Computed values

Within detailed balance with unit sticking on rev-vdW-DF2, SiClI3 adsorbed on Ru/Si-terminated CsCl-type RuSi(110) (remark: this method missed its lab check on binding energies; some starts fell apart, so it may be short-lived) is found to have a log10 of the desorption rate constant in s⁻¹ at 200 °C of 4.8, a log10 of the desorption rate constant in s⁻¹ at 300 °C of 6.9 and a log10 of the desorption rate constant in s⁻¹ at 400 °C of 8.3.
The reaction RuCp2 → C10H9Ru* + H* (by C-H scission; RuCp2 = bis(cyclopentadienyl)ruthenium) on Ru (0001), bare (lateral cell area: 1.01 nm²) was studied in RPBE//r2SCAN+rVV10 (remark: r2SCAN+rVV10 missed its lab check on barriers; a higher saddle may lie on the way; crowded by its periodic images; the adsorbed molecule has a nearly broken bond), where its activation barrier relative to the adsorbed state equals 0.63 eV.